Computed values

Task: estimate the DFT (r2SCAN) result for a Cr-on-Fe substitution (Cr_Fe) (site 1 of 3) in Fe3Co5 (P4mm, tetragonal) (1 in every 12 substituted).
Answer: unit-cell parameter a 2.818 Å, c 11.41 Å, doped-site bond distance d_avg, averaged over the 8 nearest neighbours 2.477 Å and relative change in volume per atom 0.386 %